Calculated properties

| crystal | space group | method | result |
|---|---|---|---|
| Sc3HfZr4 | Pmn21 | r2SCAN | maximum ρλ over the transport axes 30.7 ×10⁻¹⁶ Ω m² |
| CrPd8Au2 | C2/m | r2SCAN | ΔEf -0.1 eV atom⁻¹ |
| Hf6MnAu2 | No. 26 | r2SCAN | atomic volume 20 Å³ per atom |
| Li3PmTb2Se6 | No. 12 | r2SCAN | CBM effective mass 0.44 m₀ |
| YSb3Te6 | No. 11 | r2SCAN+rVV10 | effective mass of holes at 6° to the c-axis 0.33 m₀; mh* (∥ b) 0.75 m₀; hole effective mass at 6 degrees from the direction perpendicular to the bc plane 1.8 m₀ |
| AgZnF3 | No. 167 | HSE06 | computed min. direct gap 3.96 eV; computed Eg^SOC 3.60 eV; computed lowest direct bandgap including spin-orbit interaction 3.78 eV |
| K3TaF8 | No. 186 | r2SCAN | shear modulus G 14.3 GPa; elastic modulus (E) 37.5 GPa; Poisson's ratio ν 0.31; density ρ 4.09 g/cm³; B 32.6 GPa; universal anisotropy index A^U 0.09 |
| ScMo | No. 74 | r2SCAN | magnitude of the Mo quadrupole coupling constant 0.907 MHz; highest zero-field quadrupole resonance frequency of the Mo nuclei 0.258 MHz |